Simulation summary

Formula, Symmetry, System, Functional, Remark, Result
4H-silicon carbide, P6₃mc, "boron–boron complex (BSi–BSi), lowest formation energy configuration for each q", HSE06 hybrid DFT, the pair may not be bound; not checked against measurements, "(-1/-2) charge transition level above the VBM at -1.5% hydrostatic volume change 1.096 eV; (-1/-2) charge transition level above the VBM at +1.5% hydrostatic volume change 1.176 eV; ε(-1/-2) − E_VBM at -2% biaxial (001) strain 0.949 eV; ε(-1/-2) − E_VBM at +2% biaxial (001) strain 1.206 eV; (-1/-2) charge transition level above the VBM at -1% strain under uniaxial stress along [100], most favorable defect orientation 1.074 eV; (-1/-2) charge transition level above the VBM at +1% strain under uniaxial stress along [100], most favorable defect orientation 1.156 eV"
zinc-blende SiGe, F-43m, "P on Ge's site next to interstitial O, an ordered alloy, in its lowest form at each charge", HSE06 hybrid DFT, not checked against measurements, "(+1/-1) charge transition level above the VBM at -1.5% hydrostatic volume change 0.923 eV; (+1/-1) charge transition level above the VBM at +1.5% hydrostatic volume change 0.985 eV; Ev-referenced +1/-1 charge-state transition energy at -2% biaxial strain in the (001) plane, most favourable orientation 0.765 eV; (+1/-1) charge transition level above the VBM at -1% strain under uniaxial stress along [110], most favorable defect orientation 0.876 eV; (+1/-1) charge transition level above the VBM at +1% strain under uniaxial stress along [110], most favorable defect orientation 0.944 eV"
monoclinic IGZO, P2/m, "rhenium on the gallium site (ReGa), cation-ordered structure, lowest-energy configuration for each charge state", HSE06 hybrid DFT, the supercell may bias an open shell's anisotropy; not checked against measurements, (+3/+2) charge transition level above the VBM at -1.5% hydrostatic volume change 1.080 eV; (+3/+2) charge transition level above the VBM at +1.5% hydrostatic volume change 1.242 eV; ε(+3/+2) − E_VBM at -2% biaxial (001) strain 1.173 eV; ε(+3/+2) − E_VBM at +2% biaxial (001) strain 1.189 eV; ε(+3/+2) − E_VBM under [100] uniaxial stress at -1% strain 1.155 eV; ε(+3/+2) − E_VBM under [100] uniaxial stress at +1% strain 1.178 eV
monoclinic ZrO2, P21/c, "Al on Zr's site next to interstitial H, in its lowest form at each charge", HSE06 hybrid DFT, not checked against measurements, (0/-2) charge transition level above the VBM at -1.5% hydrostatic volume change 4.390 eV; (0/-2) charge transition level above the VBM at +1.5% hydrostatic volume change 4.370 eV; ε(0/-2) − E_VBM at -2% biaxial (001) strain 4.516 eV; ε(0/-2) − E_VBM under [100] uniaxial stress at -1% strain 4.416 eV; ε(0/-2) − E_VBM under [100] uniaxial stress at +1% strain 4.333 eV
silicon-I, -, "carbon–gallium complex (Cᵢ–Ga_Si), lowest formation energy configuration for each q", HSE06 hybrid DFT, -, "(0/-1) charge transition level above the VBM at -1.5% hydrostatic volume change 0.743 eV; (0/-1) charge transition level above the VBM at +1.5% hydrostatic volume change 0.758 eV; Ev-referenced 0/-1 charge-state transition energy at -2% biaxial strain in the (001) plane, most favourable orientation 0.564 eV; Ev-referenced 0/-1 charge-state transition energy at +2% biaxial strain in the (001) plane, most favourable orientation 0.554 eV; (0/-1) charge transition level above the VBM at -1% strain under uniaxial stress along [110], most favorable defect orientation 0.667 eV; (0/-1) charge transition level above the VBM at +1% strain under uniaxial stress along [110], most favorable defect orientation 0.672 eV"
wurtzite aluminum nitride, P6₃mc, "vacancy–yttrium complex (VAl–YAl), lowest formation energy configuration for each q", HSE06 hybrid DFT, its two charges lie on unlike sites or axes; not checked against measurements, "(-1/-2) charge transition level above the VBM at -1.5% hydrostatic volume change 2.278 eV; (-1/-2) charge transition level above the VBM at +1.5% hydrostatic volume change 2.315 eV; ε(-1/-2) − E_VBM at -2% biaxial (001) strain 2.283 eV; ε(-1/-2) − E_VBM at +2% biaxial (001) strain 2.194 eV; (-1/-2) charge transition level above the VBM at -1% strain under uniaxial stress along [100], most favorable defect orientation 2.326 eV; (-1/-2) charge transition level above the VBM at +1% strain under uniaxial stress along [100], most favorable defect orientation 2.292 eV"
quartz (silica), P3₂21, "vacancy–boron complex (VO–BSi), lowest formation energy configuration for each q", HSE06 hybrid DFT, the supercell may bias an open shell's anisotropy; its two charges lie on unlike sites or axes; not checked against measurements, "(+1/0) charge transition level above the VBM at -1.5% hydrostatic volume change 4.703 eV; (+1/0) charge transition level above the VBM at +1.5% hydrostatic volume change 4.681 eV; ε(+1/0) − E_VBM at -2% biaxial (001) strain 4.679 eV; ε(+1/0) − E_VBM at +2% biaxial (001) strain 4.662 eV; (+1/0) charge transition level above the VBM at -1% strain under uniaxial stress along [100], most favorable defect orientation 4.727 eV; (+1/0) charge transition level above the VBM at +1% strain under uniaxial stress along [100], most favorable defect orientation 4.693 eV"
baddeleyite-type hafnium oxide, -, "nickel on the hafnium site (NiHf), lowest formation energy configuration for each q", HSE06 hybrid DFT, the spin is unsure; the supercell may bias an open shell's anisotropy; not checked against measurements, (-1/-2) charge transition level above the VBM at -1.5% hydrostatic volume change 1.516 eV; (-1/-2) charge transition level above the VBM at +1.5% hydrostatic volume change 1.363 eV; ε(-1/-2) − E_VBM at -2% biaxial (001) strain 1.740 eV; ε(-1/-2) − E_VBM at +2% biaxial (001) strain 1.252 eV; ε(-1/-2) − E_VBM under [100] uniaxial stress at -1% strain 1.502 eV; ε(-1/-2) − E_VBM under [100] uniaxial stress at +1% strain 1.368 eV
cubic gallium phosphide, -, "phosphorus–gallium divacancy (VP–VGa), lowest formation energy configuration for each q", HSE06 hybrid DFT, not checked against measurements, "(+1/0) charge transition level above the VBM at -1.5% hydrostatic volume change 0.349 eV; (+1/0) charge transition level above the VBM at +1.5% hydrostatic volume change 0.408 eV; Ev-referenced +1/0 charge-state transition energy at +2% biaxial strain in the (001) plane, most favourable orientation 0.344 eV; (+1/0) charge transition level above the VBM at -1% strain under uniaxial stress along [110], most favorable defect orientation 0.317 eV; (+1/0) charge transition level above the VBM at +1% strain under uniaxial stress along [110], most favorable defect orientation 0.377 eV"
wurtzite gallium nitride, P6₃mc, "cobalt interstitial (Coᵢ), lowest formation energy configuration for each q", HSE06 hybrid DFT, not checked against measurements, (+2/+1) charge transition level above the VBM at -1.5% hydrostatic volume change 1.081 eV; (+2/+1) charge transition level above the VBM at +1.5% hydrostatic volume change 1.140 eV; ε(+2/+1) − E_VBM at -2% biaxial (001) strain 1.016 eV; ε(+2/+1) − E_VBM at +2% biaxial (001) strain 1.061 eV; ε(+2/+1) − E_VBM under [100] uniaxial stress at -1% strain 1.058 eV; ε(+2/+1) − E_VBM under [100] uniaxial stress at +1% strain 1.089 eV
monoclinic HZO, Pc, "iron on the hafnium site (FeHf), atomically ordered alloy, global-minimum geometry for each charge state q", HSE06 hybrid DFT, the supercell may bias an open shell's anisotropy; a doubtful electronic state; not checked against measurements, (-1/-2) charge transition level above the VBM at -1.5% hydrostatic volume change 3.474 eV; (-1/-2) charge transition level above the VBM at +1.5% hydrostatic volume change 3.299 eV; ε(-1/-2) − E_VBM at -2% biaxial (001) strain 3.505 eV; ε(-1/-2) − E_VBM at +2% biaxial (001) strain 3.282 eV; ε(-1/-2) − E_VBM under [100] uniaxial stress at -1% strain 3.366 eV; ε(-1/-2) − E_VBM under [100] uniaxial stress at +1% strain 3.398 eV
rutile germanium dioxide, -, "hydrogen–arsenic complex (Hᵢ–As_Ge), lowest formation energy configuration for each q", HSE06 hybrid DFT, the pair may not be bound; not checked against measurements, "(+2/0) charge transition level above the VBM at -1.5% hydrostatic volume change 3.168 eV; (+2/0) charge transition level above the VBM at +1.5% hydrostatic volume change 2.951 eV; ε(+2/0) − E_VBM at -2% biaxial (001) strain 3.223 eV; ε(+2/0) − E_VBM at +2% biaxial (001) strain 2.975 eV; (+2/0) charge transition level above the VBM at -1% strain under uniaxial stress along [100], most favorable defect orientation 3.083 eV; (+2/0) charge transition level above the VBM at +1% strain under uniaxial stress along [100], most favorable defect orientation 3.048 eV"
beta-silicon nitride, P6₃/m, "gold on the silicon site (AuSi), lowest formation energy configuration for each q", HSE06 hybrid DFT, the supercell may bias an open shell's anisotropy; not checked against measurements, "(-2/-3) charge transition level above the VBM at -1.5% hydrostatic volume change 3.312 eV; (-2/-3) charge transition level above the VBM at +1.5% hydrostatic volume change 3.366 eV; ε(-2/-3) − E_VBM at -2% biaxial (001) strain 3.305 eV; ε(-2/-3) − E_VBM at +2% biaxial (001) strain 3.328 eV; (-2/-3) charge transition level above the VBM at -1% strain under uniaxial stress along [100], most favorable defect orientation 3.347 eV; (-2/-3) charge transition level above the VBM at +1% strain under uniaxial stress along [100], most favorable defect orientation 3.368 eV"
alpha-alumina, -, "rhodium on the aluminum site (RhAl), lowest formation energy configuration for each q", HSE06 hybrid DFT, the supercell may bias an open shell's anisotropy; not checked against measurements, "(0/-1) charge transition level above the VBM at -1.5% hydrostatic volume change 5.462 eV; (0/-1) charge transition level above the VBM at +1.5% hydrostatic volume change 5.269 eV; ε(0/-1) − E_VBM at -2% biaxial (001) strain 5.497 eV; ε(0/-1) − E_VBM at +2% biaxial (001) strain 5.004 eV; (0/-1) charge transition level above the VBM at -1% strain under uniaxial stress along [100], most favorable defect orientation 5.359 eV; (0/-1) charge transition level above the VBM at +1% strain under uniaxial stress along [100], most favorable defect orientation 5.273 eV"
bixbyite indium oxide, Ia3̄, "oxygen–silicon complex (Oᵢ–Si_In), lowest formation energy configuration for each q", HSE06 hybrid DFT, the supercell may bias an open shell's anisotropy; not checked against measurements, "(+2/+1) charge transition level above the VBM at -1.5% hydrostatic volume change 0.623 eV; (+2/+1) charge transition level above the VBM at +1.5% hydrostatic volume change 0.667 eV; Ev-referenced +2/+1 charge-state transition energy at -2% biaxial strain in the (001) plane, most favourable orientation 0.571 eV; Ev-referenced +2/+1 charge-state transition energy at +2% biaxial strain in the (001) plane, most favourable orientation 0.670 eV; (+2/+1) charge transition level above the VBM at -1% strain under uniaxial stress along [110], most favorable defect orientation 0.675 eV; (+2/+1) charge transition level above the VBM at +1% strain under uniaxial stress along [110], most favorable defect orientation 0.686 eV"